Compound, Space group, Case, Theory, Remark, Interaction energy of the pair (negative for attraction) [eV]
Sr4Pt2Cu6PbAs7, Cm, middle pair, MACE-MPA-0 (machine-learned potential), "doubtful: the cells may differ in a second way, such as a distortion that only some of them made, so their differences needn't come from the stated change", -0.096
Sc4Cu4PO7, P-6m2, middle pair, SevenNet-l3i5 (machine-learned potential), -, 2.386
Ni17Si, C2/m, middle pair, r²SCAN, doubtful: it includes the strain energy of another functional's geometry, -0.023
Sc6Te5BrS6, P-1, far pair, r2SCAN+D3(BJ)-ATM, doubtful: it includes the strain energy of another functional's geometry, -0.038
Al11RhO18, Cm, close pair, PBEsol, -, 0.103
In4Ga4SiP5Sb2, Cm, close pair, r2SCAN+rVV10, doubtful: it includes the strain energy of another functional's geometry, -0.404
Sc3Ir6Al2Ga19, P1, far pair, r2SCAN+SOC, doubtful: it includes the strain energy of another functional's geometry, -0.293
Rb2K4Tl2SeCl7, C2/m, close pair, PBEsol, -, -0.793